Q: What does r2SCAN on HSE06 geometries give for a magnesium–fluorine defect pair (Mg_Ga–F_N) in wurtzite GaN (charge 0, spin 1/2, about C1 symmetry, nucleus: Ga with 3 N at 1.95 to 1.96 Å, with the most spin) (remark: this charge is never the stable one)?
A: The ⁶⁹Ga nuclear quadrupole coupling eQV_zz/h is 23.3 MHz and the net unpaired spin inside the atomic Voronoi polyhedron is 0.390 electrons.

Task: estimate the r2SCAN result for an O atom (bonded to 2 In and 1 Ga; 2.90 Å from the defect) at an O vacancy holding one H (charge +1; as H on metal; the missing O was bonded to 2 In and 1 Ga; nearest metals Ga at 1.7 Å, In at 2.1 Å, In at 2.3 Å, Ga at 3.4 Å and Ga at 3.5 Å) in a-In-Ga-O (cation ratio In:Ga = 1:2) (remark: not checked against measurements; a learned potential made the glass; without the cell's charged background, about 0.2 eV higher per unit of positive charge; with the core hole its sign may differ).
Answer: O 1s binding energy shift without final-state effects, relative to the O average in the defect-free film -0.08 eV and initial-state contribution to the O 1s binding energy shift, referenced to the same atom with no defect present 0.19 eV

Q: What does optB88-vdW//rev-vdW-DF2 give for the reaction Cu(hfac)(vtms)* → Cu(CF3C(O)CC(CF3)O)(vtms)* + H* on Al/Cu-terminated θ-CuAl2(101) (hfac: hexafluoroacetylacetonate, vtms: vinyltrimethylsilane, SiC5H12) (remark: the same calculation in rev-vdW-DF2 missed its lab check; a much lower path may exist)?
A: The activation barrier relative to the adsorbed reactant is 1.84 eV and the ETS relative to the gas-phase reactant is -0.64 eV.

Q: What does RPBE//rev-vdW-DF2 give for scission of surface-bound HfH(NH2)Cl into surface-bound HfHCl and NH2 on the Hf/N termination of HfN(100)?
A: The activation barrier relative to the adsorbed reactant is 1.17 eV.

Task: estimate the r2SCAN on r2SCAN+rVV10 geometries result for a Si atom (bonded to 2 H and 2 Cl, and to 2 N of the surface) of intact adsorbed SiH2Cl2 on AlN(10-10), with one NH2 on each top Al and one H on each top N (coverage 1.08 per nm²) (remark: partly dissociated, with a bond stretched by over 18%).
Answer: net Bader charge of the silicon atom in the ground state 2.81 e, Q_Bader of Si (final state, incl. core-hole charge) 2.18 e and adsorbate's uptake of Bader electrons in response to core ionisation (overstates the charge transfer) 0.47

Q: What does r2SCAN+rVV10 give for a gain peak (mostly the O-H stretch of weakly hydrogen-bonded OH bonded to Si; the highest in wavenumber of 3 such) in the infrared difference spectrum (after less before, reacting groups only, field normal to the surface, 20 cm-1 line width) of the step O-H* + HfCp2Cl2 → O-Hf(C5H5)2Cl* + HCl on α-cristobalite SiO2(101) with 4.9 single silanols per nm² (1.6 nm² cell) (remark: such values missed their lab check in r2SCAN+rVV10; the product may have lower forms)?
A: The vibrational frequency in the harmonic approximation is 3800 cm⁻¹.

Task: estimate the r2SCAN result for a silver substitutional on cadmium (Ag_Cd) in zinc-blende CdTe in F-43m (spin magnetic moments of 1 and 0 μB in charge states 0 and -1, respectively) (remark: depends on the cell's size; such barriers missed their lab check, and real ones can be far lower).
Answer: Marcus barrier for valence-band hole capture by the -1 charge state 0.03 eV

Q: What does r2SCAN+rVV10//rev-vdW-DF2 give for the reaction Ir(MeCp)(chd)* → Ir(cyclo[CH2CHCHCHCHCH])(MeCp)* + H* on Ir(111) precovered with 5.6 CO per nm² (1.61 nm² cell, chd: 1,3-cyclohexadiene) (remark: the same calculation in rev-vdW-DF2 missed its lab check on clean surfaces' barriers; it binds differently on the clean surface)?
A: The ΔΔE_TS (covered − clean, each vs. gas phase) is -0.20 eV.

Q: What does r2SCAN+rVV10 give for a surface O atom (bonded to H and 2 Hf; 0.4 Å below the adsorbate-free surface's top heavy atom) beside reacted HF (split into F (on Hf) and H (on O)) on clean amorphous HfO2 surface (surface concentration Γ = 0.84 nm⁻²) (remark: one small patch, and a learned potential made the glass; other products may be lower)?
A: The d_O-H is 0.96 Å and the d_O-Hf is 2.18 Å.

Q: What does PBEsol ΔSCF on r2SCAN+rVV10 geometries give for a C atom (in C2H5O; bonded to 2 H, O and C) of the adsorbed product of the step OH* + EtOH → OEt* + H2O on hydroxylated wurtzite ZnO(0001), with 5.6 bridging OH per nm² (coverage 0.92 per nm²) (remark: not checked against measurements; the slab has an unscreened polarization field; the product may have lower forms)?
A: The shift in C 1s binding energy relative to C bonded to 2 H, O and C in gas-phase ethanol is -2.51 eV.

Task: estimate the ωB97M(2) with measured sublimation enthalpies result for the reaction Cu(P(CH3)3)Cp(g) + 1/3 NH3(g) → Cu(s) + CpH(g) + P(CH3)3(g) + 1/6 N2(g) (remark: the same calculation in ωB97M-V missed its lab check).
Answer: change in enthalpy on reaction, ΔH, at 298 K 0.46 eV

Q: What does r2SCAN+rVV10 give for a 5-layer stack of H-MoTe2 in AbA BcB CaC AbA CaC stacking (site order: bottom to top, uppercase = anion) (remark: not checked against measurements)?
A: The average electrostatic potential at the atoms of layer 5 relative to those of layer 4 (layers numbered from the bottom) is 41.9 mV and the Δne transferred upwards from layer 4 to layer 5 is -1.44 ×10¹² cm⁻².

Q: What does LC-ωPBE-D3(BJ)/SMD//B3LYP-D4 give for the aqueous cleavage of the Si-B bond of SiH2(OH)-BH3⁻ (a cluster model of boron-doped silicon) by F⁻ with NH4⁺ (reactants plus 3 explicit H2O, preformed etchant complex conc. 1 M, direct non-adduct route) (remark: this method missed its lab check)?
A: The Gibbs energy ΔG of the post-reactive complex relative to the reactants at infinite separation (25 °C) is -50.0 kJ mol⁻¹.

Task: estimate the LAK on r2SCAN geometries result for an O atom (neighbours Zn at 2.01 Å (which has 5 O), In at 2.20 Å (6 O), In at 2.21 Å (6 O), In at 2.22 Å (4 O); 2.66 Å from the defect) at an O vacancy holding two H (charge 0; as two H on metals; the missing O was bonded to 3 In and 1 Zn; nearest metals In at 2.0 Å, Zn at 2.1 Å, In at 2.2 Å, In at 2.3 Å and Zn at 3.6 Å) in amorphous In-Ga-Zn oxide (In:Ga:Zn = 2:1:2) (remark: such values missed their lab check; a learned potential made the glass).
Answer: nuclear quadrupole coupling constant C_Q of ¹⁷O 2.92 MHz and asymmetry parameter η of the electric field gradient tensor 0.66

Task: estimate the PBEsol on r2SCAN geometries result for interstitial Ag in organosilicate glass (SiCOH) with a CH3/Si ratio of 2/3 (in charge state +1, EF = (E_VBM + E_CBM)/2, averaged over the most favourable site per cell) (remark: not checked against measurements; the glass is a bond-switching model).
Answer: solution energy relative to bulk Ag 2.28 eV and insertion energy relative to an isolated Ag atom -0.81 eV

Q: What does RPBE on rescaled r2SCAN geometries give for iodine trapped by the nitrogen vacancy in TiAlN2 in I41/amd (I environment Al_3Ti_3N_10, vacancy formation included, chemical potentials: I from I2 gas, removed N from the pure element) (remark: not checked against measurements; the small cell strains the trapped impurity, raising its energy)?
A: The E_sol (no ZPE) is 11.44 eV and the ΔE_sol (with r2SCAN ZPE correction) is 11.48 eV.

Task: estimate the LAK on r2SCAN geometries result for an O atom (bonded to 1 In and 2 Ga at 1.91 to 2.16 Å) in a-In-Ga-O (cation ratio In:Ga = 1:5) (quenched structure 8, no defects) (remark: such values missed their lab check; a learned potential made the glass).
Answer: nuclear quadrupole coupling constant C_Q of ¹⁷O 5.05 MHz

Task: estimate the rev-vdW-DF2 result for an adlayer of N(CH3)2 on Al-terminated D023-ZrAl3(110) (simulation cell of 1.47 nm² in the surface plane) (remark: not checked against measurements).
Answer: Ē_f per adsorbate (θ = 0.7 nm⁻², zero of energy: CH4(g), NH3(g), H2(g)) 0.26 eV, Ē_f per adsorbate (θ = 1.4 nm⁻², zero of energy: CH4(g), NH3(g), H2(g)) 0.27 eV, Ē_f per adsorbate (θ = 2.0 nm⁻², zero of energy: CH4(g), NH3(g), H2(g)) 0.27 eV, Ē_f per adsorbate (θ = 2.7 nm⁻², zero of energy: CH4(g), NH3(g), H2(g)) 0.51 eV, Ē_f per adsorbate (θ = 3.4 nm⁻², zero of energy: CH4(g), NH3(g), H2(g)) 0.65 eV and Ē_f per adsorbate (θ = 4.1 nm⁻², zero of energy: CH4(g), NH3(g), H2(g)) 0.75 eV

Task: estimate the PBEsol result for polar orthorhombic ZrO2 (space group Pca2_1) with 6.25% of the cations replaced by Zn and 6.25% by Mo (zero pressure, one Zr28Zn2Mo2O64 SQS) (remark: not checked against measurements).
Answer: theoretical electronic band gap (counting any defect levels) 1.9 eV

Q: What does r2SCAN+rVV10 give for an N atom (in N2, which has no bond to the surface; bonded to N; one of 2 alike) of reacted N2O (split into N2 (with no bond to the surface) and O (on Al)) on bare Al(111) (coverage 0.91 per nm²) (remark: other products may be lower)?
A: The nitrogen–nitrogen bond length is 1.09 Å and the height above the topmost non-hydrogen atom of the adsorbate-free surface is 3.7 Å.

Task: estimate the r2SCAN result for Cl migration by the interstitial mechanism in Ag in Fm-3m (at the highest saddle for diffusion in three dimensions, Cl next to 4 Ag).
Answer: d_min(Cl-Ag) 2.36 Å, distance from Cl to the nearest ideal Ag lattice site 1.70 Å and chlorine hopping distance 1.77 Å

Task: estimate the HSE06 on r2SCAN geometries result for an In atom (bonded to 5 O; 3.84 Å from the defect) at interstitial H (charge +1; as a hydroxyl; nearest metals Zn at 2.4 Å, In at 2.5 Å, Zn at 2.5 Å, In at 2.6 Å and Zn at 3.0 Å) in a-In-Zn-O (cation ratio In:Zn = 1:3) (remark: such values missed their lab check, which had only other elements; a learned potential made the glass).
Answer: C_Q (e²qQ/h) of ¹¹⁵In -247 MHz

Task: estimate the r2SCAN+rVV10//rev-vdW-DF2 result for the carbon-depositing step CNH* → NH* + C* on the (111) face of platinum (remark: not checked against measurements).
Answer: ΔrE for separately adsorbed species -0.27 eV

Task: estimate the PBEsol ΔSCF on r2SCAN+rVV10 geometries result for a surface O atom (bonded to Ga and In, and to Ta of the adsorbate; 0.4 Å below the adsorbate-free surface's top heavy atom) beside the adsorbed product of the step O-H* + Ta(NtBu)(NEt2)3 → O-Ta(NtBu)(NEt2)2* + HNEt2 on amorphous InGaZnO4 surface with OH at an areal density of 6.9 nm⁻² (surface concentration Γ = 0.86 nm⁻²) (remark: its lab check passed, but had no case like this; one small patch, and a learned potential made the glass; the surface is metastable, as it has a lower form; the product may have lower forms).
Answer: O 1s binding energy (referenced to the vacuum level of the adsorbate-free surface, calibrated to one measured line) 534.98 eV and O 1s chemical shift referenced to the substrate's own O 1s line 0.33 eV